First-principles data

crystal; system; method; remark; result
H atom in an interstitial position near the boundary between monoclinic HfO2(001) and amorphous SiO2; 0.5 Å inside a-SiO2 from interface 2, coordinated by 1 O (q = +1) or 2 Hf (q = -1); HISS; "one site in one model; the H stays a proton, with its electrons on the stack's own atoms; the same calculation in HSE06 missed its lab check"; effective correlation energy U (charge 0) -1.74 eV
an interstitial O2 molecule in amorphous In-Ga-Zn oxide (In:Ga:Zn = 3:1:1); at a site beside a void where it rests at charge 0 as a triplet O2 molecule, with O bonded to In at 2.59 Å, and O bonded to no metal; r2SCAN; "a learned potential made the glass; not checked against measurements, and a related check on crystals missed; one site in one model; includes a lasting rearrangement of the glass; in a larger cell the conduction band may take its electrons"; effective correlation energy U 0.26 eV
interstitial H near the interface of SiO2 on Si0.75Ge0.25(110) strained to Si; 0.1 Å into the Si0.75Ge0.25 from interface 2, bonded to 1 O at charge +1, bonded to 1 Si at charge -1; r2SCAN; "one site in one model; its depth differs with its charge; the same calculation in HSE06 missed its lab check"; effective correlation energy U (charge 0) -0.39 eV
Al-N3 dangling bond near the polar Al0.25Ga0.75N/Si3N4 interfaces; in the Al0.25Ga0.75N layer, 0.7 Å from its metal-polar (0001) boundary with Si3N4 (interface 1); TASK; "one site in one model; the same calculation in HSE06 failed its lab check on Si and SiC"; effective correlation energy U (charge 0) 1.10 eV
interstitial oxygen in amorphous InGaZnO4; site whose relaxed q = 0 state is a peroxy group, bonds in Å: first O to Ga 1.91 and In 2.63, second O to In 2.17 and 2.24; HISS; "a learned potential made the glass; not checked against measurements, and a related check on crystals missed; a single hole may be bound too weakly; one site in one model; includes a lasting rearrangement of the glass; a lower form of another sort isn't counted"; effective correlation energy U -1.14 eV
interstitial hydrogen near the interface between SiO2 and Si(111); d = 9.0 Å into Si from interface 2, 2-fold Si coordination for q = +1, 1-fold for q = -1; HSE06; "one site in one model; this method missed its lab check"; effective correlation energy U (charge 0) -0.34 eV
C dangling bond (backed by three Si, a C adatom over a second-layer C) near the interface of nitrided SiO2 on the polar faces of 4H-SiC; 0.4 Å into the amorphous SiO2 from interface 1, the Si face, (0001), of 4H-SiC against nitrided SiO2; HISS; "one site in one model; the same calculation in HSE06 missed its lab check"; effective correlation energy U (charge 0) 0.85 eV
an As vacancy near the interface of Al2O3 on cation-terminated In0.5Ga0.5As(001); 4.8 Å into the In0.5Ga0.5As from interface 2, the lower cation-terminated (001) face of In0.5Ga0.5As against Al2O3, at a site bonded to 2 Ga + 2 In; HSE06; "one site in one model; this method missed its lab check"; "effective correlation energy U (charge +2) -0.62 eV; effective correlation energy U (charge +1) 1.23 eV; effective correlation energy U (charge 0) -0.24 eV"
Ga vacancy near the interface of Al2O3 on GaN(0001); 3.4 Å deep in GaN from interface 1, the Ga-polar (0001) face of GaN in contact with Al2O3, 4-fold N coordinated; TASK; "one site in one model; the same calculation in HSE06 missed its lab check"; effective correlation energy U (charge -1) 0.32 eV
missing O atom near the interface of amorphous HfO2 with amorphous Al2O3; at a depth of 5.2 Å in amorphous HfO2 from interface 2, 4-fold coordinated by Hf; TASK; "one site in one model; a lower structure may be missing; the same calculation in HSE06 missed its lab check"; effective correlation energy U (charge +1) -0.14 eV
self-localized holes in the peroxide configuration (q = +2) in an amorphous Ga-Zn-O network with 1 Ga to every 1 Zn; in a few-Å radius around a VBM O site, initial first shell: 4 Zn at 1.91, 1.99, 2.02, 2.05 Å; HSE06 (relaxed in HSE06); "a learned potential made the glass; not checked against measurements, and a related check on crystals missed; one site in one model"; effective correlation energy U -0.46 eV
missing O atom near the interface of amorphous Al2O3 with amorphous InGa3Zn2O8; interface 2, depth 3.9 Å into a-InGa3Zn2O8, CN(Ga) = 2, CN(Zn) = 1; r2SCAN; "one site in one model; a lower structure may be missing; the same calculation in HSE06 missed its lab check"; effective correlation energy U (charge +1) -1.15 eV
interstitial O2 molecule in 1:3:6 amorphous In-Ga-Zn oxide (ratio In:Ga:Zn); site beside a cavity, triplet O2 when q = 0, no metal–O bond at either end; HISS; "a learned potential made the glass; not checked against measurements, and a related check on crystals missed; one site in one model; includes a lasting rearrangement of the glass"; effective correlation energy U 0.21 eV
nitrogen substituting for oxygen in amorphous indium gallium oxide with In:Ga = 1:5; site: O, original bonds: O–Ga 1.80 Å, O–Ga 1.85 Å, O–Ga 1.95 Å; DD-PBE0; "a learned potential made the glass; not checked against measurements, and a related check on crystals missed; a single hole may be bound too weakly; one site in one model"; effective correlation energy U 1.20 eV
self-trapped holes (a peroxide at charge +2) in amorphous In-Ga-Zn oxide (In:Ga:Zn = 1:1:4); on atoms within a few Å of an O site at the top of the valence band, originally bonded to Zn at 1.87 Å, Zn at 1.94 Å, Zn at 1.96 Å; HSE06 (relaxed in HSE06); "a learned potential made the glass; not checked against measurements, and a related check on crystals missed; one site in one model; a lower form of another sort isn't counted"; effective correlation energy U -1.09 eV
interstitial O in a non-crystalline In-Ga-Zn mixed oxide (In:Ga:Zn = 1:2:1 by moles of metal); at a site where it rests at charge 0 as a peroxide ion, with O bonded to In at 2.11 Å, Zn at 2.11 Å, and O bonded to Ga at 1.85 Å, In at 2.32 Å; HSE06; "a learned potential made the glass; not checked against measurements, and a related check on crystals missed; a single hole may be bound too weakly; one site in one model"; effective correlation energy U -0.65 eV